Simulation summary

With r²SCAN+D3(BJ), we obtain for C₁₂H₁₆Cl₂AuN₄O₈ (No. 2) a formation energy from the elements of -0.12 eV per atom.

With DFT-PBEsol, we obtain for Fe2Pt5Ni2Si (P4/mmm) (remark: doubtful) a formation energy from the elements of -0.04 eV per atom.

With DFT-HSE06, we obtain for Cd₂BeMgTe₄ (No. 156) a formation energy from the elements of -0.60 eV per atom.

Calculations on TaMoCo5Ni (P4/mmm) with r²SCAN-L (remark: doubtful: it includes the strain energy of another functional's geometry) yield a formation energy from the elements of -0.09 eV per atom.

Calculations on NiPtIrSi₃ (No. 25) with DFT-PBEsol yield a formation energy from the elements of -0.43 eV per atom.

Calculations on Bi₄AuFe (No. 10) with optB88-vdW (remark: doubtful: it includes the strain energy of another functional's geometry) yield a formation energy from the elements of 0.26 eV per atom.

With MS-PBEl, we obtain for Co₄W₂Nb (No. 107) (remark: doubtful: it includes the strain energy of another functional's geometry) a formation energy from the elements of 0.08 eV per atom.

Calculations on Li₂C₂N₂SeS (No. 6) with DFT-r2SCAN (remark: doubtful: it includes the strain energy of another functional's geometry) yield a formation energy from the elements of -0.41 eV per atom.

With DFT-r2SCAN, we obtain for Pb3Si2O7 (R-3c) (remark: doubtful: it includes the strain energy of another functional's geometry) a formation energy from the elements of -2.22 eV per atom.

Calculations on WAsBi (I4/mmm) with DFT-HSE06 (remark: doubtful: it includes the strain energy of another functional's geometry) yield a formation energy from the elements of 0.18 eV per atom.

Calculations on Rh₃Ta (No. 194) with WC (remark: doubtful: it includes the strain energy of another functional's geometry) yield a formation energy from the elements of -0.60 eV per atom.

With MACE-MPA-0 (machine-learned potential), we obtain for AuPd₃Ti₄ (No. 6) a formation energy from the elements of -0.48 eV per atom.

Calculations on Cd₃Au₄Mn (No. 139) with WC (remark: doubtful: it includes the strain energy of another functional's geometry) yield a formation energy from the elements of -0.14 eV per atom.

Calculations on NbTaAs₂P₂ (No. 6) with optB86b-vdW (remark: doubtful: it includes the strain energy of another functional's geometry) yield a formation energy from the elements of -0.61 eV per atom.

Calculations on GaAlPt₁₀As₂ (No. 139) with DFT-r2SCAN yield a formation energy from the elements of -0.47 eV per atom.

With PBE+U, we obtain for Gd₂OS₂ (No. 14) a formation energy from the elements of -2.91 eV per atom.